First-principles data

According to PBEsol, tetragonal GaZnTiZr in I4̄m2 has a B0 of 121 GPa.
According to HSE06, the (100) surface of Zn2In3 in P4/mbm (10.8 Å film) has an E_vac − EF of 4.1 eV.